At the DFT (PBEsol) level, monoclinic Ta3ZrC4 (C2/m) (uniaxial strain ε = -1.6% along [100]) shows a density of states within about 0.2 eV of the Fermi level of 0.295 states/eV per atom, an energy relative to the unstrained cell of 4.151 meV/atom and a uniaxial stress, positive in tension of -7.331 GPa.